hexagonal RbBrF2 in P63/mmc, No. 194; HSE06 hybrid DFT; formation energy -1.81 eV per atom
trigonal PtRbO6Cl in P312, No. 149; SevenNet-0 (machine-learned potential); formation energy -0.13 eV per atom
cubic InAuYLi in F-43m, No. 216; DFT-LDA; formation energy -0.76 eV per atom
trigonal Sn4Ge7Si in P3m1, No. 156; PET-OMat-S (machine-learned potential); formation energy 0.09 eV per atom
W2Ru3Pt3 in P-6m2; MS2; formation energy -0.20 eV per atom
rhombohedral ZnCdMg2Te4 in R3m, No. 160; r2SCAN meta-GGA; formation energy -0.63 eV per atom
trigonal Zn3HgCd2S6 in P3m1, No. 156; vdW-DF-C09; formation energy -0.80 eV per atom
cubic Mg6NPSb2 in Fm-3m, No. 225; AM05 (remark: doubtful: it includes the strain energy of another functional's geometry); formation energy -0.55 eV per atom